First-principles data

* rhombohedral Hf3ZrC2 in R-3m, No. 166, scandium at the hafnium position, sublattice concentration 1/12: PET-OMat-S (machine-learned potential) energy of substitution 0.34 eV
* monoclinic Cu2CoCrO4 in C2/m, No. 12, nitrogen at the oxygen position (next to 3 Co and 1 Cu), sublattice concentration 1/16: PBEsol energy of substitution 2.54 eV
* tetragonal TiRu5Si4 in P4/mmm, No. 123, bismuth at the silicon position (site 2 of 2), sublattice concentration 1/16: r²SCAN+D3(BJ) energy of substitution 4.51 eV
* tetragonal TiNb2Si2 in P4/mbm, No. 127, aluminum at the silicon position, sublattice concentration 1/12: PET-OMat-S (machine-learned potential) energy of substitution 0.84 eV
* monoclinic MgCd3Zn2O6 in Pm, No. 6, antimony at the magnesium position, sublattice concentration 1/4: r2SCAN energy of substitution 3.73 eV
* rhombohedral PtPd3Ga4 in R3, No. 146, aluminum at the gallium position (next to 6 Ga, 6 Pd and 1 Pt), sublattice concentration 1/16: r²SCAN+SOC (remark: doubtful: it includes the strain energy of another functional's geometry) energy of substitution -0.55 eV
* MgGeAs2 in I-42d, Ru substituting for Ge, 1 in 8: optB86b-vdW (remark: doubtful: it includes the strain energy of another functional's geometry) energy of substitution 1.32 eV
* TaPd in P4/nmm, Zr substituting for Ta, 1 in 16: HSE06 energy of substitution -0.59 eV
* L12 TiPt3 in Pm-3m, Pb substituting for Pt, 1 in 24: LDA (remark: doubtful: it includes the strain energy of another functional's geometry) energy of substitution 3.44 eV
* orthorhombic Y3ZrAs4 in Cmmm, No. 65, phosphorus at the arsenic position (next to 4 Y and 2 Zr), sublattice concentration 1/16: MS0 (remark: doubtful: it includes the strain energy of another functional's geometry) energy of substitution -0.21 eV
* monoclinic LaRh2CoB in P2/m, No. 10, zinc at the cobalt position, sublattice concentration 1/6: optPBE-vdW (remark: doubtful: it includes the strain energy of another functional's geometry) energy of substitution -0.10 eV
* WZn6 in Fm-3m, Cr substituting for W, 1 in 4: PBEsol (remark: doubtful) energy of substitution -0.10 eV
* beta-Ga2O3 in C2/m, Hf substituting for Ga (6-fold site), 1 in 12: LDA (remark: doubtful: it includes the strain energy of another functional's geometry) energy of substitution -3.01 eV
* monoclinic Pd2SeS3 in P21, No. 4, tellurium at the selenium position, sublattice concentration 1/4: r²SCAN+rVV10 energy of substitution 0.22 eV
* LaAuSb in P63/mmc, Pb substituting for Sb, 1 in 12: vdW-DF2 (remark: doubtful: it includes the strain energy of another functional's geometry) energy of substitution 0.94 eV
* trigonal WSi4C5 in P3m1, No. 156, boron at the silicon position (site 2 of 4), sublattice concentration 1/16: SevenNet-l3i5 (machine-learned potential) energy of substitution 1.40 eV
* tetragonal Pd2CuSn in P4/mmm, No. 123, lead at the tin position, sublattice concentration 1/8: SOGGA11 (remark: doubtful: it includes the strain energy of another functional's geometry) energy of substitution 0.86 eV
* CdI2-type TiTe2, zirconium at the titanium position, sublattice concentration 1/9: r²SCAN+D3(BJ)-ATM energy of substitution -0.54 eV
* triclinic Pt5S2Se6Te2 in P1, No. 1, antimony at the tellurium position (site 1 of 2), sublattice concentration 1/4: rVV10 energy of substitution 0.02 eV
* rhombohedral PtPbBi6I12 in R-3, No. 148, tellurium at the iodine position (3-fold site), sublattice concentration 1/24: HSE06+D3(BJ) (remark: doubtful: it includes the strain energy of another functional's geometry) energy of substitution 1.34 eV
* triclinic MgGaAlSe2Te2 in P1, No. 1, bismuth at the selenium position (site 1 of 2), sublattice concentration 1/10: r²SCAN+D3(BJ) (remark: doubtful: it includes the strain energy of another functional's geometry) energy of substitution 2.62 eV
* Ga2Te5 in I4/m, Hg substituting for Ga, 1 in 16: PET-OMat-S (machine-learned potential) energy of substitution 0.86 eV
* triclinic PbSnSTe in P-1, No. 2, iodine at the tellurium position (next to 4 Pb and 2 Sn), sublattice concentration 1/8: PET-MAD-S 1.6 (machine-learned potential) energy of substitution -0.33 eV
* trigonal ZrSnS3Se in P3m1, No. 156, aluminum at the tin position (site 1 of 2), sublattice concentration 1/6: optB88-vdW (remark: doubtful: it includes the strain energy of another functional's geometry) energy of substitution -1.03 eV